Formula	System	Functional	Result
(0001) surface of GaN, hydrogen-terminated away from the reaction site	reaction H2(g) + C2H5* → H* + C2H6(g) (exchange with a surface group; the molecule's H atom bonds to the surface group's C atom, and the rest of the molecule stays on the surface) at a surface Ga atom, 75% H coverage of the top-layer atoms, H bonded to a neighbouring Ga, lateral cell area 1.05 nm²	r²SCAN+rVV10	Bader net atomic charge on the reacting Ga atom, transition state 1.60 e; Bader net atomic charge on the reacting C atom, transition state -0.42 e
hydroxylated β-Ga2O3(010), with 5.8 terminal OH and 5.8 bridging OH per nm²	reaction O-GaMe2* + H2O → O-GaMe(OH)* + CH4 (co-reactant's ligand exchange; following O-H* + GaMe3 → O-GaMe2* + CH4; the grafted Ga is bonded to one O and one OH of the surface), 1.37 nm² cell	r²SCAN+rVV10	Bader net atomic charge on the reacting Ga atom, transition state 1.65 e; Bader net atomic charge on the reacting C atom, transition state -0.46 e; Bader net atomic charge on the reacting O atom, transition state -1.21 e; Bader net atomic charge on the reacting H atom, transition state 0.43 e